Calculated properties

Formula, Symmetry, System, Method, Remark, Result
wurtzite AlN, P63mc, "Ga on Al's site next to a vacancy of N, charge +2, spin 1/2, about Cs symmetry, nucleus: Ga with 3 N at 1.89 to 1.90 Å, part of the defect and with the most spin", r2SCAN on HSE06 geometries, -, quadrupole coupling eQVzz/h of ⁶⁹Ga 70.6 MHz; net spin on the atom (in its Voronoi cell) 0.216 electrons
wurtzite BeO, -, Se atom occupying an O lattice site, r2SCAN meta-GGA, "may be far off, from a poor partition", Bader charge of the Se atom (defect charge -2) -1.60 e
monoclinic O2Zr, "P2_1/c, monoclinic", "pair made of a vacancy on the O sublattice and a Nb atom occupying a Zr lattice site, in its lowest form at each charge", HSE06 hybrid DFT, the supercell may bias an open shell's anisotropy; not checked against measurements, transition level above the valence band top at a hydrostatic volume change of -1.5% (0/-1) 4.641 eV; transition level above the valence band top at a hydrostatic volume change of +1.5% (0/-1) 4.544 eV; transition level above the valence band top at -2% biaxial strain in the (001) plane (0/-1) 4.763 eV; transition level above the valence band top at +2% biaxial strain in the (001) plane (0/-1) 4.449 eV; transition level above the valence band top at -1% strain under uniaxial stress along [100] (0/-1) 4.630 eV; transition level above the valence band top at +1% strain under uniaxial stress along [100] (0/-1) 4.536 eV
"slab model of the monoclinic HfO2 (-111) surface (P21/c, free-standing, 6 cation layers)", -, "with 2 H2O taken up on each face, doped with 1 La for Hf and 1 interstitial H per 44 Å² cell, dopants in the second cation layer", r2SCAN on r2SCAN+rVV10 geometries, not checked against measurements, solution energy (taking up hexagonal La2O3 and H2O and giving off monoclinic HfO2) 1.042 eV per La
amorphous In-Ga-O with In:Ga = 1:5, -, "O atom (bonded to 1 In and 2 Ga; 2.61 Å from the defect) at an O vacancy (charge +2; the missing O was bonded to 3 Ga; nearest metals Ga at 2.2 Å, Ga at 2.3 Å, Ga at 2.3 Å, Ga at 3.4 Å and In at 3.4 Å)", r2SCAN meta-GGA, such values missed their lab check; a learned potential made the glass, quadrupole coupling C_Q of ¹⁷O 4.65 MHz; field-gradient asymmetry η 0.31
formation of SiI2* and I* from SiI3* on the Co/Si-terminated CoSi(100) slab with O preadsorbed at an areal density of 7.7 nm⁻², -, 1.17 nm² cell, harmonic transition-state theory on RPBE//rev-vdW-DF2, the surface itself rearranges; the layer rearranges into a lower form than its reference; the layer has a lower arrangement that the search missed; the saddle has no imaginary mode on a rigid slab; counts from the reactant's rearranged layer, log10 of the forward rate constant in s⁻¹ (200 °C) 8.8; log10 of the forward rate constant in s⁻¹ (300 °C) 9.4; log10 of the forward rate constant in s⁻¹ (400 °C) 9.9
ordered Hf0.5Zr0.5O2, "Pc, monoclinic", "pair made of an Y atom occupying a Hf lattice site and a W atom occupying a Hf lattice site, polar orthorhombic phase, Hf and Zr in alternate (001) planes, charge 0, spin 1/2, about C1 symmetry, nucleus: O with 1 W at 1.89 Å, 1 Zr at 2.21 Å and 1 Y at 2.35 Å, 1.89 Å from the atom with the most spin", r2SCAN on HSE06 geometries, in a test radical the isotropic part was over 25% off the all-electron value, isotropic ¹⁷O hyperfine coupling a -5.85 MHz; axial ¹⁷O hyperfine coupling b (A∥ = a + 2b) -10.8 MHz
interstitial O near the interface of Al2O3 on GaN(0001), -, "3.2 Å into the GaN from interface 1, the Ga face, (0001), of GaN against Al2O3, bonded to 4 Ga at charge +2, bonded to 2 Ga + 1 N at charge 0, Fermi level at the VBM of GaN, against O2 molecules", HSE06 hybrid DFT, one site in one model; includes a wider rearrangement of the stack; the defect moves or rebonds away from this site; not checked against measurements, formation energy (charge +2) -0.88 eV; formation energy (charge +1) 0.41 eV
HfC, Fm-3m, interstitial Co, r2SCAN meta-GGA, not checked against measurements, solution energy (against bulk Co) 5.81 eV
amorphous In-Zn-O with In:Zn = 1:5, -, "Zn atom (bonded to 4 O at 1.94 to 2.04 Å), defect-free, quenched sample 4", HSE06 on r2SCAN geometries, such values missed their lab check; a learned potential made the glass, quadrupole coupling C_Q of ⁶⁷Zn -8.9 MHz
clean (0001) surface of hexagonal La2O3, -, "surface O atom (bonded to 3 La, and to C of the adsorbate; 0.4 Å above the adsorbate-free surface's top heavy atom) beside intact adsorbed hexafluoroacetylacetone (enol), coverage 0.83 per nm²", r2SCAN ΔSCF on r2SCAN+rVV10 geometries, "its lab check passed, but had no case like this; the substrate's O line converged slowly", initial-state part of the O 1s shift (relative to the substrate's own line) 1.63 eV
Ti(CH3NCH2)(N(CH3)2)3 adsorbed on Si/Ti-terminated C54-TiSi2(131) (axes a < b < c), -, -, rev-vdW-DF2, -, net Bader charge on the adsorbate -1.25 e; work function change on adsorption (one adsorbate per 1.84 nm²) -0.89 eV; highest harmonic wavenumber of the adsorbate 3074 cm-1
clean (-111) facet of monoclinic HfO2, -, "reaction WF5* → WF4* + F* (further dissociation; following WF6 → WF5* + F*; the grafted W is bonded to two O of the surface), 1.31 nm² cell", RPBE//r2SCAN+rVV10, not checked against measurements, "reaction energy -1.20 eV; reaction energy (to the product, at the best site found) -1.91 eV"
"tetragonal (P42/nmc) phase of Hf0.5Zr0.5O2 doped with Ba on 3.12% of cation sites, with 1.56% of the O sites vacant for charge compensation", -, "clamped to the polar phase's (111) plane at -3% biaxial strain, in its own lowest orientation, one quasi-random Zr16Hf15BaO63 cell", HSE06 on r2SCAN+rVV10 geometries, "not checked against measurements; the tetragonal cell is distorted, and is tetragonal only on average", computed band gap (counting any defect levels) 5.63 eV
solid C18H54AsN3Si6 (SMILES C[Si](C)(C)N([As](N([Si](C)(C)C)[Si](C)(C)C)N([Si](C)(C)C)[Si](C)(C)C)[Si](C)(C)C), -, "molecular crystal, space group P21/c, 4 formula units per primitive cell, an ordered model of a disordered crystal", r2SCAN+rVV10//rev-vdW-DF2, the same calculation in rev-vdW-DF2 missed its lab check on differences between like compounds, static sublimation energy (no vibrations) 133.1 kJ/mol; sublimation enthalpy at 298 K (estimated as the static energy minus 2RT) 128.1 kJ/mol
"C substituting for O, with H added, near the a-HfO2/a-InGa3Zn2O8 interface", -, 1.9 Å into the amorphous InGa3Zn2O8 from interface 1, HSE06 hybrid DFT, one site in one model; one charge is only metastable; the passivant doesn't stay bonded at the defect; includes a wider rearrangement of the stack; its depth differs with its charge; this method missed its lab check, transition level above valence band of amorphous InGa3Zn2O8 (+5/+4) 4.93 eV
OZn, -, "Pd atom occupying a Zn lattice site, charge 0, spin 1, about Cs symmetry, nucleus: O with 3 Zn at 1.97 Å and 1 Pd at 2.14 Å, 2.14 Å from the atom with the most spin, mean of 2 alike", HSE06 hybrid DFT, -, isotropic ¹⁷O hyperfine coupling a -35.1 MHz; axial ¹⁷O hyperfine coupling b (A∥ = a + 2b) -13.2 MHz; quadrupole coupling eQVzz/h of ¹⁷O -2.00 MHz; field-gradient asymmetry η 0.03; net spin on the atom (in its Voronoi cell) 0.162 electrons; net s spin on the atom (in its PAW sphere) 0.009 electrons
Ti diffusion along the Σ17 (530)[001] symmetric tilt grain boundary in bcc Mo, -, -, RPBE, the same calculation in r2SCAN missed its lab check, energy of the substitutional Ti above the most stable state of Ti there 0.00 eV; energy of the pair of substitutional Ti and a vacancy on Mo sites above the most stable state of Ti there 1.12 eV; energy of the Ti interstitial or interstitialcy above the most stable state of Ti there 1.36 eV
amorphous In-Zn oxide (In:Zn = 2:1), -, "O atom (bonded to 2 In and 1 Zn at 1.95 to 2.09 Å), defect-free, quenched sample 5", HSE06 on r2SCAN geometries, such values missed their lab check; a learned potential made the glass, quadrupole coupling C_Q of ¹⁷O 5.32 MHz
amorphous Ga-Zn-O with Ga:Zn = 2:1, -, "mean spectrum of 8 random O atoms, defect-free, quenched sample 7, 1 eV broadening, energy scale calibrated to ZnO's measured peak", r2SCAN with half a core hole, not checked against measurements; a learned potential made the glass, peak cross-section of the O K-edge absorption (the only peak) 1.14 Mb
gaseous BiMe2, -, name: dimethylbismuth, binary-encounter-Bethe (BEB) theory on G0W0 levels//ωB97X-D3(BJ), not checked against measurements, "electron-impact ionization rate coefficient (Maxwellian electrons, kT = 2 eV) 9.3e-16 m³/s; electron-impact ionization rate coefficient (Maxwellian electrons, kT = 3 eV) 5.3e-15 m³/s; electron-impact ionization rate coefficient (Maxwellian electrons, kT = 5 eV) 2.6e-14 m³/s; electron-impact ionization rate coefficient (Maxwellian electrons, kT = 10 eV) 1.1e-13 m³/s"
aqueous cleavage of the Si-P bond of SiH2(OH)-PH2 (a cluster model of phosphorus-doped silicon) by HF with H3O⁺, -, "3 further explicit waters, etchant at 1 mol/L, its parts already together, associative path", r2SCAN-D4/SMD//B3LYP-D4, this method missed its lab check, "Gibbs energy of the fourth transition state relative to the separated reactants (Si-P breaks, Si-O breaks and H transfer, 25 °C) -1.2 kJ/mol; Gibbs energy of the product complex relative to the separated reactants (25 °C) -64.4 kJ/mol"
amorphous Ga-Zn-O with Ga:Zn = 5:1, -, "60 Ga atoms, defect-free, quenched sample 5", r2SCAN meta-GGA, such values missed their lab check; a learned potential made the glass, mean size of the quadrupole coupling C_Q of ⁷¹Ga (over all) 16.8 MHz; mean size of the quadrupole coupling C_Q of ⁷¹Ga (over the 37 bonded to 4 O) 16.8 MHz; mean size of the quadrupole coupling C_Q of ⁷¹Ga (over the 22 bonded to 5 O) 16.6 MHz
amorphous Ga-Zn-O with Ga:Zn = 1:1, -, "O atom (bonded to 1 Ga and 2 Zn at 1.81 to 2.00 Å), defect-free, quenched sample 6", r2SCAN meta-GGA, such values missed their lab check; a learned potential made the glass, quadrupole coupling C_Q of ¹⁷O -2.62 MHz; field-gradient asymmetry η 0.40